With optB88-vdW, we obtain for TaVP2O10 in P4mm, no. 99 a hole effective mass m_h* harmonically averaged over directions of 1.761 m₀. With DFT-r2SCAN, we obtain for Si substituting for Sb (site 2 of 2) in Ga2Al3P3Sb2 in Cm (1 in 6) a length of lattice vector a of 13.45 Å, a cell parameter along the b axis of 3.966 Å, a c of 9.935 Å, an avg. dopant–NN distance (4 neighbors) of 2.428 Å and a relative change in volume per atom of -1.922 %. With DFT-HSE06, we obtain for Al6SbPAs4 in Cm, no. 8 a computed band gap E_g of 1.88 eV. Calculations on Ti3Mo2 in R-3m with EAM (force field) yield a bulk modulus K of 145 GPa. Calculations on Sc2SiS in R-3m, no. 166 with PET-OMat-S (machine-learned potential) yield a modulus of rigidity (Hill average) of 40.21 GPa, an E_VRH of 103.2 GPa, a second-order elastic constant C11 of 114.8 GPa, a second-order elastic constant C12 of 53.82 GPa, a second-order elastic constant C13 of 60.67 GPa and a second-order elastic constant C33 of 138.5 GPa. With GAM, we obtain for ZnTiSiO5 in Cc, no. 9 a computed widest gap in the density of states around E_F of 3.098 eV and a computed E_gap (HOMO-LUMO) of 3.098 eV. Calculations on substitutional In on the Zn site (In_Zn) (next to 3 Se and 1 Te) in Zn3Se2Te in C222, no. 21 (1-in-12 replacement) with DFT-r2SCAN yield a substitution energy E_sub of 1.39 eV. With MACE-MPA-0+D3(BJ) (machine-learned potential), we obtain for ordered WS1.5Se0.5 in P2/m, no. 10 an average volume per atom of 18.4 Å³/atom. Calculations on I substituting for S in CuCNS in P63mc (1 in 8) with BLYP yield a total spin moment per cell of 1.001 Bohr magnetons and a max. atomic spin moment m_s of 0.375 Bohr magnetons. Calculations on Pb2Sn2S2TeSe in C2/m, no. 12 with N12 yield a formation energy per atom of -0.35 eV per atom. With BEEF-vdW, we obtain for Ti3RePd10Cu2 in Pmmm, no. 47 (remark: doubtful: it includes the strain energy of another functional's geometry) an energy relative to the composition-weighted average of Ti2Pd5Cu and Re2Pd5Cu in their I4/mmm forms of -3.671 meV/atom. Calculations on the (010) surface of RbSnCl3 in Amm2, no. 38 (15.2 Å slab) with HISS (remark: doubtful: the cells may differ in a second way, such as a distortion that only some of them made, so their differences needn't come from the stated change) yield an ionization potential (IP) of 5.86 eV. With DFT (LDA), we obtain for V2Ru in Cmcm, no. 63 a computed band gap E_g of 0.00 eV. With DFT (LDA), we obtain for InAl3As3Sb in Cm a m_e* of 0.07 m₀. Calculations on neutral C in an interstitial position (C_i) in AgIn4 in I4/mmm, no. 139 (silver-rich, 25 atoms/cell) with DFT-PBEsol yield a ΔE_f of 3.08 eV. With DFT-HSE06, we obtain for Ca4Mg in P-42_1c, no. 114 a computed band gap E_g of 0.00 eV.